{"formula": "K2PbZn", "sg": "Cmcm", "case": "carriers: electrons", "xc": "a thermal average over PBEsol's bands (fitted to HSE06's, with spin-orbit coupling)", "n-type conductivity effective mass [m_e]": 0.58}